First-principles data

Fr2KAgF6 in Fm-3m, #225 by hybrid DFT (HSE06) → theoretical band gap 3.08 eV
NiRhP in P4/nmm, #129 by DFT (r2SCAN) → states at the Fermi level 0.12 per eV per atom
Na2PdCl5 in Cmcm, #63 by r2SCAN+rVV10 → reflectance (450 nm) 17 %, reflectance (550 nm) 28 %, reflectance (633 nm) 34 %, reflectance (650 nm) 35 %
Y10C3Bi4 in I4/mmm, #139 by r2SCAN+rVV10 → wavelength (dip in reflectance) 560 nm, reflectance (dip in reflectance) 26 %